Simulation summary

Q: What does BEEF-vdW give for Au1 Co1 In6 Ni1 Pd1 [Pm, #6] (remark: doubtful: it includes the strain energy of another functional's geometry)?
A: The heat of formation is -0.10 eV atom⁻¹.

Q: What does DFT-r2SCAN give for a neutral vacancy on the Mo sublattice (V_{Mo}) (site 1 of 3) in Al4 Mo11 Nb1 [I4̄2m, #121] (32-atom simulation cell, with respect to the elemental phases)?
A: The formation energy E_f is 3.86 eV.

Task: estimate the DFT-r2SCAN result for the Ca4 Se3 (101̄1) surface [R3̄m, #166] (film 7.1 angstroms in thickness).
Answer: surface formation energy 0.95 J/m2

Task: estimate the DFT-PBEsol result for the (11-20) surface of HfCuZn [P-6m2] (12.8 Å film).
Answer: density of states within about 0.2 eV of the Fermi energy 0.805 states/eV per atom